[r²SCAN] trigonal Ru₃P₂ in P3̄m1: crystal density = 8.81 g/cm3, formation energy with respect to competing phases = -38 meV/atom, cohesive energy = 5.69 eV per atom, total DOS at the Fermi energy = 0.44 per eV per atom
[r²SCAN] Ag3NbS4 in I-42m: crystal density = 4.82 g/cm3, formation energy with respect to competing phases = 18 meV/atom, cohesive energy = 3.90 eV per atom
[r²SCAN] orthorhombic PbCuRhLa₂ in Pmc2₁: crystal density = 8.85 g/cm3, formation energy with respect to competing phases = 47 meV/atom, cohesive energy = 4.62 eV per atom, total DOS at the Fermi energy = 0.60 per eV per atom
[r²SCAN] orthorhombic Zr₅Mg₂N₈ in Immm: crystal density = 4.88 g/cm3, formation energy with respect to competing phases = 107 meV/atom, cohesive energy = 6.27 eV per atom
[PBE] rhombohedral Sn₂Zr₂C in R3̄m: crystal density = 7.18 g/cm3, formation energy with respect to competing phases = 48 meV/atom, cohesive energy = 5.92 eV per atom, total DOS at the Fermi energy = 0.29 per eV per atom
[r2SCAN+rVV10] monoclinic MgYI₅ in P2/m: crystal density = 4.49 g/cm3, formation energy with respect to competing phases = 98 meV/atom, cohesive energy = 3.27 eV per atom
[r²SCAN] Heusler AlZrCu₂: crystal density = 6.82 g/cm3, formation energy with respect to competing phases = 3 meV/atom, cohesive energy = 4.66 eV per atom, total DOS at the Fermi energy = 0.30 per eV per atom
[r²SCAN] cubic VK₃O₄ in P2₁3: crystal density = 2.73 g/cm3, formation energy with respect to competing phases = 17 meV/atom, cohesive energy = 4.68 eV per atom
[r²SCAN] hexagonal Cu₄ThLa in P6/mmm: crystal density = 8.64 g/cm3, formation energy with respect to competing phases = 4 meV/atom, cohesive energy = 4.43 eV per atom, total DOS at the Fermi energy = 0.61 per eV per atom
[r2SCAN+rVV10] CdSn2Te4 in R-3m: crystal density = 6.63 g/cm3, cohesive energy = 2.91 eV per atom, total DOS at the Fermi energy = 0.272 per eV per atom
[r²SCAN] trigonal Sn₂Zr₃C₂ in P3̄m1: crystal density = 7.09 g/cm3, formation energy with respect to competing phases = 43 meV/atom, cohesive energy = 6.32 eV per atom, total DOS at the Fermi energy = 0.24 per eV per atom
[r2SCAN+rVV10] lakargiite (ZrCaO₃): crystal density = 4.65 g/cm3, formation energy with respect to competing phases = -20 meV/atom, cohesive energy = 7.00 eV per atom; vs experiment: density = 4.621 g/cm³ (perovskite type, X-ray cell volume)
[r²SCAN] tetragonal VNa₃O₄ in I4̄2m: crystal density = 2.79 g/cm3, formation energy with respect to competing phases = 51 meV/atom, cohesive energy = 4.70 eV per atom; vs experiment: VNa3O4 (cubic): density = 2.722 g/cm³
[PBE] Pt2Zn in I4/mmm: crystal density = 16.89 g/cm3, formation energy with respect to competing phases = 18 meV/atom, cohesive energy = 4.44 eV per atom, total DOS at the Fermi energy = 0.41 per eV per atom
[r²SCAN] ScZr in P4/mmm: crystal density = 4.76 g/cm3, formation energy with respect to competing phases = 71 meV/atom, cohesive energy = 4.80 eV per atom, total DOS at the Fermi energy = 0.89 per eV per atom
[PBE] cubic PbAu₂Pa in Fm3̄m: crystal density = 15.01 g/cm3, formation energy with respect to competing phases = 100 meV/atom, cohesive energy = 4.29 eV per atom, total DOS at the Fermi energy = 1.42 per eV per atom
[r2SCAN+rVV10] LaAlN2 in I-42d: crystal density = 5.77 g/cm3, formation energy with respect to competing phases = 169 meV/atom, cohesive energy = 5.88 eV per atom
[r²SCAN] Na2BaO2 in P-3m1: crystal density = 4.25 g/cm3, formation energy with respect to competing phases = 4 meV/atom, cohesive energy = 3.89 eV per atom
[PBEsol] high-temperature tetragonal NbO₅P: crystal density = 4.00 g/cm3
[r²SCAN] La2ThPO4 in P2/m: crystal density = 6.79 g/cm3, cohesive energy = 6.93 eV per atom
[r²SCAN] rhombohedral Sn₃ThN in R3̄m: crystal density = 7.88 g/cm3, formation energy with respect to competing phases = 149 meV/atom, cohesive energy = 4.77 eV per atom, total DOS at the Fermi energy = 0.40 per eV per atom
[r²SCAN] tetragonal NiLuSi₃ in I4mm: crystal density = 6.94 g/cm3, formation energy with respect to competing phases = 139 meV/atom, cohesive energy = 5.13 eV per atom, total DOS at the Fermi energy = 0.23 per eV per atom
[r2SCAN+rVV10] CsInSiO4 in Imm2: crystal density = 4.41 g/cm3, formation energy with respect to competing phases = 67 meV/atom, cohesive energy = 5.21 eV per atom
[r2SCAN+rVV10] Cd2Al3 in P-3m1: crystal density = 5.53 g/cm3, cohesive energy = 2.69 eV per atom, total DOS at the Fermi energy = 0.409 per eV per atom